With r2SCAN meta-GGA, we obtain for a (100)-oriented BaAgInP₂ surface (C2/m, monoclinic) (film 12.9 angstroms in thickness) a theoretical band gap of 0.49 eV.

With HISS+SOC, we obtain for the (11-20) surface of CdZn4Se4Te (R3m) (8.2 Å film) a theoretical band gap of 2.65 eV.

With TASK, we obtain for CsK₃Li₂Sb₂ (Pm, monoclinic) a theoretical band gap of 2.44 eV.

Calculations on a (100)-oriented TaRuCu₂ surface (I4/mmm, tetragonal) (film 3.6 angstroms in thickness) with GGA-PBEsol yield a theoretical band gap of 0.00 eV.

With GGA-PBEsol, we obtain for BaSr₂InGaSn₂ (Imm2, orthorhombic) a theoretical band gap of 0.00 eV.

Calculations on a (010)-oriented Hg₃Zn₂Se₂Te₃ surface (Cm, monoclinic) (film 4.3 angstroms in thickness) with HSEsol yield a theoretical band gap of 2.36 eV.

With HSE06 hybrid DFT, we obtain for a thin film exposing the (100) face of Pd₈CuIn₂ (about 13 Å thick, orientation given in the ordered crystal's axes, with gallium in place of the outermost indium) a theoretical band gap of 0.00 eV.

Calculations on CuInGeSe₄ (C2, monoclinic) with SOGGA11-X yield a theoretical band gap of 3.58 eV. In the lab, CuInGeSe4 (tetragonal) shows a band gap of 1.26 eV.

With HSE06 hybrid DFT, we obtain for BeP₂ (P4₁2₁2, tetragonal) a theoretical band gap of 2.08 eV.

Calculations on SnGe₃S₄Se₂Te₂ (Cm, monoclinic) with DFT-LDA yield a theoretical band gap of 0.00 eV.

Calculations on CaCrF₅ (C2/c, monoclinic) with HSE06 hybrid DFT yield a theoretical band gap of 4.63 eV.

Calculations on a (100)-oriented TiTa surface (P4/nmm, tetragonal) (film 4.9 angstroms in thickness) with r²SCAN+SOC yield a theoretical band gap of 0.00 eV.

Calculations on the (100) surface of MgLaIrSi2 (I-4m2) (8.2 Å film) with HSE06 hybrid DFT yield a theoretical band gap of 0.00 eV.

Calculations on a (110)-oriented NbRh₂Al₃ surface (P4/mmm, tetragonal) (film 8.3 angstroms in thickness) with GGA-PBEsol yield a theoretical band gap of 0.00 eV.

With HSE06 hybrid DFT, we obtain for the (010) surface of BaSn2Te3 (P-1) (20.9 Å film) a theoretical band gap of 0.91 eV.

With PBEsol+DMFT, we obtain for a thin film exposing the (100) face of Co₃PtPd₂ (about 11 Å thick, orientation given in the ordered crystal's axes, with iridium in place of the outermost palladium) a theoretical band gap of 0.00 eV.

With mBEEF, we obtain for a (100)-oriented V₂Sn surface (I4/mmm, tetragonal) (film 8.1 angstroms in thickness) a theoretical band gap of 0.00 eV.

With GGA-PBEsol, we obtain for Ba₂NbN₃ (C2/c, monoclinic) a theoretical band gap of 1.95 eV.

Calculations on a (110)-oriented MoPt₂Ag surface (P4/mmm, tetragonal) (film 7.9 angstroms in thickness) with HISS+SOC yield a theoretical band gap of 0.00 eV.

With r2SCAN meta-GGA, we obtain for BaPbAlBiO₆ (F-43m, cubic) a theoretical band gap of 0.40 eV.

Calculations on MgNi₅P₂ (Immm, orthorhombic) with HSE03 yield a theoretical band gap of 0.00 eV.

With HISS, we obtain for a 2D sheet of LuSbI₆ (C2, monoclinic) (3L) a theoretical band gap of 3.48 eV.

With HSE06 hybrid DFT, we obtain for a (001)-oriented SiO₂ surface (P2₁/c, monoclinic) (film 4.1 angstroms in thickness) a theoretical band gap of 7.38 eV. In experiments on bulk SiO2 (phase not stated), the band gap is 9.0 eV (300 K).

With optB88-vdW, we obtain for Cu₃VS₂Te₂ (Cmm2, orthorhombic) a theoretical band gap of 0.55 eV.